{"compound": "Sc6Li2CdGa3", "space_group": "Immm", "method": "DFT-HSE06", "enthalpy of formation [eV/atom]": -0.4}
{"compound": "LiHfRhGe", "space_group": "F-43m", "method": "RPA@r²SCAN", "enthalpy of formation [eV/atom]": -0.7}
{"compound": "PtAu3Al8", "space_group": "Pm-3m", "method": "DFT-r2SCAN", "enthalpy of formation [eV/atom]": -0.6}
{"compound": "Hf2TiS3Se2Te", "space_group": "Cm", "method": "r²SCAN+SOC", "remark": "doubtful: it includes the strain energy of another functional's geometry", "enthalpy of formation [eV/atom]": -1.5}
{"compound": "Mg2Zn2SeTe3", "space_group": "P-4m2", "method": "DFT (LDA)", "enthalpy of formation [eV/atom]": -0.6}
{"compound": "LuIn2S4", "space_group": "Imma", "method": "PET-MAD-S 1.6 (machine-learned potential)", "enthalpy of formation [eV/atom]": -1.2}
{"compound": "Zn4SSe2Te", "space_group": "P-4m2", "method": "DFT-HSE06", "enthalpy of formation [eV/atom]": -0.8}
{"compound": "NiCu3", "space_group": "Pm-3m", "method": "DFT-r2SCAN", "enthalpy of formation [eV/atom]": 0.0}
{"compound": "HfZr3O", "space_group": "Pm-3m", "method": "DFT (LDA)", "remark": "doubtful: it includes the strain energy of another functional's geometry", "enthalpy of formation [eV/atom]": -1.3}
{"compound": "CoPSe", "space_group": "Pmn21", "method": "MACE-MPA-0 (machine-learned potential)", "enthalpy of formation [eV/atom]": -0.4}
{"compound": "Nb3VAu3", "space_group": "P-6m2", "method": "PET-OMat-S (machine-learned potential)", "remark": "not the ground state", "enthalpy of formation [eV/atom]": 0.1}
{"compound": "Hg4Se2STe", "space_group": "Amm2", "method": "SevenNet-l3i5+D3(BJ) (machine-learned potential)", "enthalpy of formation [eV/atom]": -0.1}
{"compound": "CsKPdO2", "space_group": "C2/m", "method": "DFT-PBEsol", "enthalpy of formation [eV/atom]": -1.0}
{"compound": "BaAlSnH", "space_group": "P3m1", "method": "DFT (LDA)", "enthalpy of formation [eV/atom]": -0.7}
{"compound": "LiScS2", "space_group": "I41/amd", "method": "TPSS", "remark": "doubtful: it includes the strain energy of another functional's geometry", "enthalpy of formation [eV/atom]": -1.8}
{"compound": "HgMg3S2Te2", "space_group": "P3m1", "method": "MACE-MPA-0 (machine-learned potential)", "enthalpy of formation [eV/atom]": -0.9}
{"compound": "ZnRh2NiC", "space_group": "P4/mmm", "method": "SCAN+rVV10", "enthalpy of formation [eV/atom]": -0.1}
{"compound": "BaAl2Sn2", "space_group": "I4/mmm", "method": "DFT (LDA)", "enthalpy of formation [eV/atom]": -0.3}
{"compound": "SnGe3Si6", "space_group": "Imm2", "method": "DFT-HSE06", "enthalpy of formation [eV/atom]": 0.1}
{"compound": "Hf2S3Te", "space_group": "Pm", "method": "BEEF-vdW", "enthalpy of formation [eV/atom]": -1.4}
{"compound": "K3Ag2AuF6", "space_group": "C2/m", "method": "DFT-r2SCAN", "enthalpy of formation [eV/atom]": -2.0}
{"compound": "Ti3MoAl2", "space_group": "P-3m1", "method": "SCAN+rVV10", "remark": "doubtful: it includes the strain energy of another functional's geometry", "enthalpy of formation [eV/atom]": -0.4}
{"compound": "spinel ZnIn2O4", "method": "DFT-PBEsol", "enthalpy of formation [eV/atom]": -1.6}
{"compound": "Y2Cu3Si", "space_group": "R-3m", "method": "DFT-r2SCAN", "enthalpy of formation [eV/atom]": -0.4}